Computed values

| formula | space group | system | theory | remark | result |
|---|---|---|---|---|---|
| MgBi2HfO6 | R3 | - | SevenNet-0 (machine-learned potential) | - | formation energy -2.24 eV per atom |
| Zn3In2Se6 | R3 | - | r2SCAN | - | atomic volume 25.7 Å³/atom |
| Hf3RhCu2 | P4/mmm | - | HSE06 | - | atomic volume 17.1 Å³/atom |
| ordered W0.5Mo0.5Se2 | R3m | - | r²SCAN+rVV10 | - | frequency of the lowest Γ-point optical mode (negative values denote imaginary frequencies) 22.43 cm^-1 |
| NaAuF6 | R-3m | at 1.5 GPa | AM05 | - | calculated bandgap 1.44 eV |
| In2Al4AsPSb4 | Cm | - | optB88-vdW | - | calculated bandgap 0.00 eV |
| La2CuZnSi2 | Amm2 | - | r2SCAN | - | lattice parameter a 8.677 angstrom; lattice parameter b 4.198 angstrom; c 7.272 angstrom; ρ_calc 5.804 g/cm3; average nearest-neighbor distance 2.681 angstrom; mean Zn–neighbor distance (3 nearest neighbors) 2.424 angstrom |
| InAlWO6 | P-31c | +3% biaxial strain in the (0001) plane, other dimensions held | r2SCAN | - | static εr 30.8 |
| Sr3WO6 | C2/m | - | r²SCAN+D3(BJ)-ATM | - | direction-averaged hole mass mh (harmonic mean) 2.541 m_e |
| Zr4C3N | P4/mmm | - | PBEsol | - | frequency of the lowest Γ-point optical mode (negative values denote imaginary frequencies) 150.4 cm^-1; phonon-limited basal-plane resistivity at 300 K 17.84 μΩ-cm; phonon-limited resistivity along the c axis at 300 K 20.84 μΩ-cm; electron-phonon coupling strength λ 0.388; electronic MFP λe (T = 300 K) 9.940 nm |
| Mg2Nb2S7 | C2/m | - | r2SCAN | - | formation energy -1.12 eV per atom |
| Ru3ZnSiGe | I4/mmm | - | PET-OMat-S (machine-learned potential) | without LO-TO splitting | ω_max(Γ) 302 cm^-1 |
| CsNaSeF6 | P312 | biaxially strained by -2% in the (0001) plane | r²SCAN+D3(BJ)-ATM | - | calculated bandgap 4.91 eV |
| Mg2CdO3 | Cmcm | - | HSE06 | - | calculated bandgap 2.57 eV |
| Na2BaS2 | P-3m1 | - | PBEsol | - | frequency of the lowest Γ-point optical mode (negative values denote imaginary frequencies) 104.3 cm^-1; average κL at 300 K 2.812 W/mK; κL perpendicular to c at 300 K 3.031 W/mK; lattice thermal conductivity κL along c at 300 K 2.375 W/mK; isotopically pure lattice thermal conductivity κ_pure at 300 K, averaged over x, y and z 2.818 W/mK; mean high-frequency relative permittivity 4.175 |
| CaRuO4F | C2/m | - | HSE06 | - | net spin moment 0.14 Bohr magnetons per atom |
| ordered SrNiRuSi1.5Ge0.5 | C2 | - | LDA | - | DOS near EF (about ±0.2 eV) 0.405 states/eV per atom |
| RhPt3Zn4 | P4/mmm | - | r2SCAN | without LO-TO splitting | ω_max(Γ) 232 cm^-1 |
| RbFeS2 | C2/c | same cell size and shape as RbFeSe2 | HSE06 | - | maximum zone-centre phonon frequency ω_max of the modelled cell 377.2 cm^-1; highest spin moment of any atom 3.778 μ_B |
| Y6In2GaP3 | C2/m | biaxially strained by -0.5% in the (010) plane | r2SCAN | - | lattice parameter a 6.759 angstrom; lattice parameter b 11.80 angstrom; c 8.001 angstrom; ρ_calc 5.020 g/cm3; average nearest-neighbor distance 2.863 angstrom; shortest center-to-vertex distance in the Y coordination polyhedron 2.756 angstrom |
| Ga2TeS4 | C2/m | - | HSE06+D3(BJ) | - | atomic volume 22.1 Å³/atom |
| Co2NiGa3 | P4/mmm | - | HSE06 | - | calculated bandgap 0.00 eV |
| NbRuMo4 | Cmm2 | - | OFR2 | - | DOS near EF (about ±0.2 eV) 1.010 states/eV per atom |
| CaB2Te4 | Cccm | - | PBEsol | - | formation energy -0.22 eV per atom |